crystal, symmetry, system, functional, result
Cu2Si3, "P-3m1, no. 164", -, r2SCAN meta-GGA, density of states within about 0.2 eV of the Fermi energy 0.343 states/eV per atom
ordered ZnS0.5Se0.5, "R3m, no. 160", at 4.5 GPa, PBEsol+D3, calculated E_gap 1.83 eV
CsKCa2Sb2, "P4mm, no. 99", -, DFT (PBEsol), formation energy from the elements -0.81 eV per atom
KLaTi2O6, "P4/mmm, no. 123", -, revTPSS, volume 12.1 A^3/atom